{"formula": "2H-WSe2", "sg": "P63/mmc", "case": "Rh on W's site", "xc": "DD-RSH-CAM", "distance from the Rh atom to its nearest neighbour, Se (charge +1) [Å]": 2.44, "displacement of the Rh atom from the lattice site (charge +1) [Å]": 0.25, "distance from the Rh atom to its nearest neighbour, Se (charge 0) [Å]": 2.45, "displacement of the Rh atom from the lattice site (charge 0) [Å]": 0.26, "distance from the Rh atom to its nearest neighbour, Se (charge -1) [Å]": 2.38, "displacement of the Rh atom from the lattice site (charge -1) [Å]": 0.61}